Calculated properties

crystal  case  theory  remark  result
adsorbate-free Al(111)  reaction SiCl4 → SiCl3* + Cl* (dissociative adsorption), 1.10 nm² cell  transition-state theory on r2SCAN+rVV10  this method missed its lab check on barriers  log k (base 10, s⁻¹) referenced to the adsorbed state, T = 300 °C 4.8; log k (base 10, s⁻¹) referenced to the adsorbed state, T = 400 °C 6.0
hydroxylated α-cristobalite SiO2(101) (single silanols, 4.9 OH/nm²)  reaction O-AlMe(OiPr)* + NH2 → O-Al(OiPr)(CH2)* + NH3 (hydrogen abstraction by a radical; following O-H* + AlMe2(OiPr) → O-AlMe(OiPr)* + CH4; the grafted Al is bonded to one O and one OH of the surface), 1.63 nm² cell  transition-state theory on RPBE//r2SCAN+rVV10  not checked against measurements; a higher saddle may lie on the way; a lower path may exist; depends by tenths of an eV on whether the radical is hydrogen-bonded; depends on whether the radical takes a hydrogen bond  decadic logarithm of the unimolecular rate constant (s⁻¹) for reaction of the adsorbed complex at 100 °C 7.7; decadic logarithm of the unimolecular rate constant (s⁻¹) for reaction of the adsorbed complex at 200 °C 9.0
amorphous Si2N2O with 1.7 NH2, 3.4 OH and 3.4 NH per nm²  etch step (*N)(*O)2Si(NH2) + HCl(g) → (*O)2SiCl(NH2) + *NH (HCl breaking the Si-N back bond), at the Si that starts bonded to O at 1.63, O at 1.64, N at 1.71 and N at 1.72 Å, whose 1.72 Å bond breaks, 1.18 nm² cell  transition-state theory on RPBE//r2SCAN+rVV10  r2SCAN+rVV10 missed its lab check on barriers; a proton is already shared or passed in the adsorbed state; its edge-sharing tetrahedra may be unusually reactive; one patch of a glass that a learned potential made; one site of one small amorphous model; the surface is metastable, as it has a lower form  decadic logarithm of the barrier-crossing rate constant in s⁻¹ from the adsorbed state at 25 °C -11.9; decadic logarithm of the barrier-crossing rate constant in s⁻¹ from the adsorbed state at 250 °C -1.2
hydroxylated monoclinic HfO2(-111) with 2.3×10¹⁴ cm⁻² terminal and 2.3×10¹⁴ cm⁻² bridging OH groups  reaction O-H* + O-Sn(NMe2)3* → (O)2Sn(NMe2)2* + HNMe2 (later ligand exchange; following O-H* + Sn(NMe2)4 → O-Sn(NMe2)3* + HNMe2; the grafted Sn is bonded to two O of the surface), 1.31 nm² cell  transition-state theory on r2SCAN+rVV10  this method missed its lab check on barriers; the products lie above the transition state  log10 k (k in s⁻¹) at 100 °C -2.0; log10 k (k in s⁻¹) at 200 °C 1.0; log10 k (k in s⁻¹) at 300 °C 3.0; log10 k (k in s⁻¹) at 400 °C 4.4
(110)-oriented rutile TiO2 with a bare surface  etch step *OH + *OH → *O + H2O(g) (H2O forming from OH and a neighbouring OH; once the site has reacted with 2 HCl), 1.15 nm² cell  transition-state theory on rev-vdW-DF2//r2SCAN+rVV10  not checked against measurements; sensitive to the slab's thickness; the initial surface may have a lower form; the products lie above the transition state  log10 k for crossing the barrier at 25 °C (k in s⁻¹) -7.1; log10 k for crossing the barrier at 250 °C (k in s⁻¹) 1.6; log10 k for crossing the barrier at 600 °C (k in s⁻¹) 6.2
β-Si3N4(0001) surface with 6.0 NH2/nm² and 6.0 NH/nm²  reaction N-H* + SiH3Me → N-SiH2Me* + H2 (first ligand exchange), 1.50 nm² cell  transition-state theory on HSE06-D3(BJ)//r2SCAN+rVV10 with a ωB97M-V cluster correction  r2SCAN+rVV10 missed its lab check on barriers  decadic logarithm of the unimolecular rate constant (s⁻¹) for reaction of the adsorbed complex at 300 °C -1.3; decadic logarithm of the unimolecular rate constant (s⁻¹) for reaction of the adsorbed complex at 400 °C 0.5
otherwise clean AlN(10-10)  reaction NH2* + H* → NH* + H2(g) (elimination from an adsorbed fragment; the group's H leaves with the other site's H) at two bonded surface atoms (Al-NH2 and N-H), 1.23 nm² cell  transition-state theory on rev-vdW-DF2//r2SCAN+rVV10  not checked against measurements; a structure isn't fully relaxed; the surface rearranged as it relaxed  log10[k(1100 °C)/s⁻¹], starting from the first state of the path -4.3; log10[k(1350 °C)/s⁻¹], starting from the first state of the path -1.4; log10[k(1600 °C)/s⁻¹], starting from the first state of the path 0.7
hydrogen-covered silicon (001)-2×1 surface with its in-plane lattice parameter changed by +1.5%  reaction Si3H8(g) + H* → SiH3* + Si2H6(g) (exchange with a surface group; the molecule's Si atom gives one of its own H atoms to the leaving group, and takes the surface's) at a surface Si atom, 2.44 nm² cell  transition-state theory on ωB97M-V//r2SCAN+rVV10 with a CCSD(T) cluster correction  not checked against measurements  log k (base 10, s⁻¹) referenced to the adsorbed state, T = 800 °C 3.5; log k (base 10, s⁻¹) referenced to the adsorbed state, T = 1000 °C 5.0